tetragonal Zn2CdMgSe4 in I-42m, point defect Ag_Mg, sublattice concentration 1/5; HSE (remark: doubtful: a missing or small moment may come from starting with too little spin, or none); substitution energy: 3.62 eV
monoclinic Sn5Ge5Si2 in Pm, point defect Bi_Ge (next to 1 Ge and 3 Sn), sublattice concentration 1/10; PET-OMat-S (machine-learned potential); substitution energy: 0.63 eV
KNaRu2O6 in C2/c, Cs substituting for K, 1 in 4; r²SCAN (remark: not the ground state; doubtful: two programs disagree under PBEsol); substitution energy: 0.28 eV
orthorhombic Bi3IrO7 in Cmcm, point defect Cl_O (site 2 of 4), sublattice concentration 1/28; GGA-PBEsol; substitution energy: 1.91 eV
α-TeO2 in P41212, Ca substituting for Te, 1 in 8; WC (remark: doubtful: it includes the strain energy of another functional's geometry); substitution energy: -3.48 eV
Ba2NiBiO6 in Fm-3m, Ge substituting for Ni, 1 in 4; HSE (remark: doubtful: it includes the strain energy of another functional's geometry); substitution energy: -2.99 eV
B5N4P in Imm2, O substituting for N (site 2 of 2), 1 in 20; r²SCAN+D3(BJ) (remark: doubtful: it includes the strain energy of another functional's geometry); substitution energy: 1.43 eV
hexagonal GaCuHf4C2 in P-6m2, point defect Li_Cu, sublattice concentration 1/4; GGA-PBEsol; substitution energy: 0.64 eV
PtTe in R-3m, Ge substituting for Pt, 1 in 14; r²SCAN (remark: doubtful: it includes the strain energy of another functional's geometry); substitution energy: 1.28 eV
NbMoSe2Te2 in P-6m2, Ta substituting for Nb, 1 in 4; rev-vdW-DF2 (remark: doubtful: the cells may differ in a second way, such as a distortion that only some of them made, so their differences needn't come from the stated change); substitution energy: 0.17 eV
cubic Al2Nb3C in P4132, point defect Co_Nb, sublattice concentration 1/12; PET-OMat-S (machine-learned potential); substitution energy: 1.31 eV
C15 ZrCo2 in Fd-3m, Hf substituting for Zr, 1 in 8; r²SCAN; substitution energy: -0.13 eV
trigonal Bi2Ca2Se5 in P-3m1, point defect Cd_Bi, sublattice concentration 1/8; rVV10; substitution energy: 0.71 eV
Cs2LiAlCl6 in Fm-3m, Pb substituting for Al, 1 in 4; PET-OMat-S (machine-learned potential); substitution energy: 1.80 eV
hexagonal Sr4OCl6 in P63mc, point defect Pb_Sr (10-fold site), sublattice concentration 1/16; r²SCAN; substitution energy: 4.12 eV
monoclinic PbMgKCs in Pm, point defect Ga_Pb, sublattice concentration 1/12; GAM; substitution energy: 0.64 eV
bcc Nb, point defect Pt_Nb, sublattice concentration 1/32; HSE; substitution energy: -2.04 eV
ZrMo2O8 in C2/c, W substituting for Mo, 1 in 8; GGA-PBEsol (remark: doubtful: the cell isn't fully relaxed); substitution energy: -0.67 eV
zinc-blende CdTe, point defect Sr_Cd, sublattice concentration 1/16; r²SCAN; substitution energy: -1.91 eV
trigonal Al5GaN4P2 in P3m1, point defect As_P (next to 4 Al), sublattice concentration 1/8; GGA-PBEsol; substitution energy: 0.80 eV
tetragonal AgPdSrSi2 in I-4m2, point defect Zr_Sr, sublattice concentration 1/5; r²SCAN; substitution energy: 0.34 eV
cubic Mg2Ca6O in Fm-3m, point defect N_O, sublattice concentration 1/4; GGA-PBEsol; substitution energy: 2.91 eV
Pd in Fm-3m, Nb substituting for Pd, 1 in 27; OFR2 (remark: doubtful: it includes the strain energy of another functional's geometry); substitution energy: -2.90 eV
tetragonal Al2Ir3Ta in P4/mmm, point defect Ni_Al, sublattice concentration 1/8; GGA-PBEsol; substitution energy: 2.40 eV
orthorhombic ordered Cd0.75Hg0.25Se in Pmn21, point defect Tl_Hg, sublattice concentration 1/4; MS-B86bl (remark: doubtful: it includes the strain energy of another functional's geometry); substitution energy: 0.43 eV
tetragonal Pd3Hf5 in P4/mmm, point defect Au_Pd (site 1 of 2), sublattice concentration 1/12; GGA-PBEsol; substitution energy: 0.33 eV
Mg2ZnO3 in P42/mmc, Cd substituting for Zn, 1 in 8; OFR2 (remark: doubtful: it includes the strain energy of another functional's geometry); substitution energy: 1.01 eV
tetragonal Zn11Yb in I41/amd, point defect In_Zn (site 1 of 3), sublattice concentration 1/22; r²SCAN+D4 (remark: doubtful: it includes the strain energy of another functional's geometry); substitution energy: 0.31 eV
tetragonal PdCoP in P4/nmm, point defect Mn_Co, sublattice concentration 1/8; MACE-MPA-0 (machine-learned potential); substitution energy: 0.21 eV
CaWO4 in C2/c, Re substituting for W, 1 in 4; r²SCAN; substitution energy: 3.11 eV
trigonal TaHf4Se10 in P-3m1, point defect As_Se (site 1 of 5), sublattice concentration 1/40; r²SCAN+D3(BJ); substitution energy: 2.20 eV
tetragonal ZnCu6Ni in P4/mmm, point defect Li_Cu (site 1 of 2), sublattice concentration 1/24; HSE; substitution energy: -0.14 eV